Simulation summary

r2SCAN predicts that a Zn atom (with a share of the trapped electrons; neighbours O at 1.92, 2.05 and 2.29 Å; nearest metal Ga at 2.33 Å; 4.18 Å from the defect) at interstitial H (charge -1; as a hydroxyl; nearest metals Zn at 2.4 Å, Zn at 2.4 Å, Zn at 2.5 Å, Zn at 2.6 Å and Ga at 2.7 Å) in amorphous Ga-Zn mixed oxide with a molar Ga-to-Zn ratio of 1:1 (remark: not checked against measurements; a learned potential made the glass; metals trap two of the electrons; includes a lasting rearrangement of the glass; without the cell's charged background, about 0.2 eV higher per unit of positive charge; with the core hole its sign may differ) has an initial-state Zn 1s binding-energy shift (relative to its element's mean in the defect-free film) of 0.49 eV and an initial-state Zn 1s binding-energy shift (relative to the same atom without the defect) of 0.37 eV.
r2SCAN gives a Zn atom (bonded to 4 O; 3.18 Å from the defect) at interstitial H (charge -1; as H on metal; nearest metals Zn at 1.6 Å, Ga at 2.6 Å, Zn at 2.7 Å, Zn at 3.0 Å and Ga at 3.0 Å) in amorphous Ga-Zn mixed oxide with a molar Ga-to-Zn ratio of 1:5 (remark: not checked against measurements; a learned potential made the glass; usually not the lowest form at this charge; includes a lasting rearrangement of the glass; without the cell's charged background, about 0.2 eV higher per unit of positive charge; with the core hole its sign may differ) an initial-state Zn 1s binding-energy shift (relative to its element's mean in the defect-free film) of -0.17 eV and an initial-state Zn 1s binding-energy shift (relative to the same atom without the defect) of 0.07 eV.
r2SCAN gives a Zn atom (bonded to 5 O; to 4 O without the defect; 2.40 Å from the defect) at interstitial H (charge -1; as a hydroxyl; nearest metals Zn at 2.4 Å, In at 2.5 Å, Zn at 2.8 Å, Zn at 2.8 Å and Zn at 2.9 Å) in amorphous In-Zn mixed oxide with a molar In-to-Zn ratio of 2:1 (remark: not checked against measurements; a learned potential made the glass; it may ionize in a larger cell; metals trap two of the electrons, and in HSE06 such forms are almost never as stable as charge +1; includes a lasting rearrangement of the glass; without the cell's charged background, about 0.2 eV higher per unit of positive charge; with the core hole its sign may differ) an initial-state Zn 1s binding-energy shift (relative to its element's mean in the defect-free film) of 0.12 eV and an initial-state Zn 1s binding-energy shift (relative to the same atom without the defect) of -0.13 eV.
r2SCAN predicts that a Zn atom (bonded to 4 O; 3.93 Å from the defect) at an O vacancy holding two H (charge +2; as one H on metal and a hydroxyl; the missing O was bonded to 1 In and 3 Zn; nearest metals In at 1.9 Å, Zn at 2.2 Å, Zn at 2.2 Å, Zn at 2.3 Å and In at 3.3 Å) in amorphous In-Zn mixed oxide with a molar In-to-Zn ratio of 1:3 (remark: not checked against measurements; a learned potential made the glass; without the cell's charged background, about 0.2 eV higher per unit of positive charge; with the core hole its sign may differ) has an initial-state Zn 1s binding-energy shift (relative to its element's mean in the defect-free film) of 0.15 eV and an initial-state Zn 1s binding-energy shift (relative to the same atom without the defect) of -0.07 eV.